Calculated properties

MnPdAs (space group Pnma) by DFT (r2SCAN) -> r²SCAN magnetocrystalline anisotropy field 0.7 T, r2SCAN-calculated hardness parameter √(K/(μ₀M_s²)) 0.59, theoretical (BH)_max (r²SCAN) 189 kJ/m³, r2SCAN saturation magnetization μ_0M_s 0.97 T
Mn₅Rh₇Te₂ (space group R3̄m) by DFT (r2SCAN) -> r²SCAN magnetocrystalline anisotropy field 0.5 T, r2SCAN-calculated hardness parameter √(K/(μ₀M_s²)) 0.43, theoretical (BH)_max (r²SCAN) 378 kJ/m³, r2SCAN saturation magnetization μ_0M_s 1.43 T